Calculated properties

1. amorphous InGaO_x (In/Ga = 2/1), O atom (bonded to 3 In and 1 Ga; 3.84 Å from the defect) at an O vacancy holding two H (charge +2; as one H on metal and a hydroxyl; the missing O was bonded to 4 In; nearest metals In at 2.1 Å, In at 2.2 Å, In at 2.5 Å, In at 2.6 Å and Ga at 3.6 Å): r2SCAN (remark: such values missed their lab check; a learned potential made the glass) NQCC C_Q for ¹⁷O 2.40 MHz, quadrupole asymmetry parameter η 0.50
2. amorphous Ga-Zn oxide (Ga:Zn = 5:1), O atom (bonded to 2 Ga and 1 Zn; 3.11 Å from the defect) at interstitial H (charge +1; as a hydroxyl; nearest metals Ga at 2.3 Å, Ga at 2.4 Å, Ga at 2.7 Å, Ga at 2.9 Å and Ga at 3.1 Å): HSE06 on r2SCAN geometries (remark: such values missed their lab check; a learned potential made the glass) NQCC C_Q for ¹⁷O 6.05 MHz
3. amorphous mixed oxide of indium, gallium and zinc in the atomic proportions 1:4:1, O atom (bonded to 1 In, 2 Ga and 1 Zn at 1.92 to 2.44 Å), defect-free, quenched sample 7: r2SCAN with semicore states (remark: such values missed their lab check; a learned potential made the glass; the sign means little, as η is near 1) NQCC C_Q for ¹⁷O -2.82 MHz
4. amorphous Ga-Zn oxide (Ga:Zn = 2:1), O atom (bonded to 3 Ga at 1.85 to 1.89 Å), defect-free, quenched sample 5: r2SCAN with semicore states (remark: such values missed their lab check; a learned potential made the glass) NQCC C_Q for ¹⁷O 6.29 MHz
5. amorphous In-Ga-Zn oxide (In:Ga:Zn = 1:1:4), O atom (bonded to 1 Ga and 2 Zn; 3.10 Å from the defect) at an O vacancy (charge 0; the missing O was bonded to 1 In, 1 Ga and 2 Zn; nearest metals Ga at 1.6 Å, Zn at 1.7 Å, In at 2.1 Å, Zn at 2.6 Å and Ga at 3.3 Å): r2SCAN (remark: such values missed their lab check; a learned potential made the glass) NQCC C_Q for ¹⁷O 5.36 MHz, quadrupole asymmetry parameter η 0.84
6. amorphous mixed oxide of indium, gallium and zinc in the atomic proportions 2:1:2, O atom (bonded to 3 In and 1 Zn; 3.36 Å from the defect) at an O vacancy with one H 2.2 Å away (charge -1; as H on metal; the missing O was bonded to 2 In and 1 Zn; the metals nearest to the vacant site are Zn at 1.7 Å, In at 2.0 Å, In at 2.4 Å, Zn at 2.9 Å and Ga at 3.5 Å): LAK on r2SCAN geometries (remark: such values missed their lab check; a learned potential made the glass; metals trap two of the electrons, and in HSE06 such forms are almost never as stable as charge +1) NQCC C_Q for ¹⁷O 2.36 MHz
7. amorphous mixed oxide of indium, gallium and zinc in the atomic proportions 10:1:1, O atom (bonded to 3 In and 1 Ga at 1.86 to 2.36 Å), defect-free, quenched sample 5: LAK on r2SCAN geometries (remark: such values missed their lab check; a learned potential made the glass) NQCC C_Q for ¹⁷O 2.26 MHz
8. amorphous InZnO_x (In/Zn = 1/5), O atom (bonded to 4 Zn; 3.10 Å from the defect) at interstitial H (charge +1; as a hydroxyl; nearest metals Zn at 2.3 Å, Zn at 2.4 Å, Zn at 2.5 Å, Zn at 2.5 Å and Zn at 2.8 Å): HSE06 on r2SCAN geometries (remark: such values missed their lab check; a learned potential made the glass; the sign means little, as η is near 1) NQCC C_Q for ¹⁷O -1.90 MHz
9. amorphous InGaO_x (In/Ga = 1/2), O atom (bonded to 1 In and 2 Ga; 3.85 Å from the defect) at an O vacancy holding two H (charge 0; as two H on metals; the missing O was bonded to 3 Ga; nearest metals Ga at 1.9 Å, Ga at 2.3 Å, Ga at 2.4 Å, Ga at 2.9 Å and Ga at 3.0 Å): HSE06 on r2SCAN geometries (remark: such values missed their lab check; a learned potential made the glass) NQCC C_Q for ¹⁷O 5.37 MHz
10. amorphous mixed oxide of indium, gallium and zinc in the atomic proportions 2:1:3, O atom (bonded to 1 In, 1 Ga and 2 Zn; 3.19 Å from the defect) at an O vacancy holding one H (charge +1; as H on metal; the missing O was bonded to 2 In and 1 Ga; nearest metals In at 2.1 Å, In at 2.3 Å, Ga at 2.7 Å, Zn at 3.0 Å and Ga at 3.2 Å): r2SCAN (remark: such values missed their lab check; a learned potential made the glass; includes a lasting rearrangement of the glass) NQCC C_Q for ¹⁷O 1.59 MHz, quadrupole asymmetry parameter η 0.59
11. amorphous In-Zn oxide (In:Zn = 5:1), O atom (bonded to 4 In; 3.75 Å from the defect) at interstitial H (charge +1; as a hydroxyl; nearest metals In at 2.4 Å, In at 2.6 Å, Zn at 2.8 Å, In at 2.8 Å and In at 2.8 Å): HSE06 on r2SCAN geometries (remark: such values missed their lab check; a learned potential made the glass; the sign means little, as η is near 1) NQCC C_Q for ¹⁷O 1.99 MHz
12. amorphous mixed oxide of indium, gallium and zinc in the atomic proportions 1:2:1, O atom (bonded to 1 In and 2 Ga; 2.07 Å from the defect) at an O vacancy (charge +2; the missing O was bonded to 1 In and 3 Ga; nearest metals In at 2.0 Å, Ga at 2.3 Å, Ga at 2.3 Å, Ga at 2.6 Å and Ga at 3.4 Å): HSE06 on r2SCAN geometries (remark: such values missed their lab check; a learned potential made the glass; includes a lasting rearrangement of the glass) NQCC C_Q for ¹⁷O 5.81 MHz
13. amorphous mixed oxide of indium, gallium and zinc in the atomic proportions 2:3:1, O atom (bonded to 2 In and 1 Ga; 3.32 Å from the defect) at an O vacancy holding one H (charge -1; as H on metal; the missing O was bonded to 2 In and 1 Ga; nearest metals In at 1.6 Å, Ga at 2.4 Å, In at 2.4 Å, Ga at 2.8 Å and Zn at 3.1 Å): r2SCAN (remark: such values missed their lab check; a learned potential made the glass; metals trap two of the electrons, and in HSE06 such forms are almost never as stable as charge +1) NQCC C_Q for ¹⁷O 4.41 MHz, quadrupole asymmetry parameter η 0.42
14. amorphous mixed oxide of indium, gallium and zinc in the atomic proportions 4:2:3, O atom (bonded to 2 In and 2 Ga; to 1 In and 2 Ga without the defect; 3.84 Å from the defect) at an O vacancy (charge 0; the missing O was bonded to 2 In and 1 Zn; nearest metals In at 1.8 Å, Zn at 2.0 Å, In at 2.1 Å, In at 3.5 Å and Ga at 3.5 Å): r2SCAN (remark: such values missed their lab check; a learned potential made the glass) NQCC C_Q for ¹⁷O 3.12 MHz, quadrupole asymmetry parameter η 0.84
15. amorphous In-Ga oxide (In:Ga = 1:1), O atom (bonded to 3 In and 1 Ga; to 3 In without the defect; 2.69 Å from the defect) at an O vacancy holding one H (charge -1; as H on metal; the missing O was bonded to 3 In and 1 Ga; nearest metals Ga at 1.9 Å, In at 2.4 Å, In at 2.6 Å, In at 2.7 Å and In at 3.1 Å): r2SCAN (remark: such values missed their lab check; a learned potential made the glass; it may ionize in a larger cell; metals trap two of the electrons, and in HSE06 such forms are almost never as stable as charge +1; includes a lasting rearrangement of the glass) NQCC C_Q for ¹⁷O -1.63 MHz, quadrupole asymmetry parameter η 0.66
16. amorphous GaZnO_x (Ga/Zn = 1/5), O atom (bonded to 4 Zn at 1.92 to 2.01 Å), defect-free, quenched sample 3: r2SCAN with semicore states (remark: such values missed their lab check; a learned potential made the glass) NQCC C_Q for ¹⁷O 2.36 MHz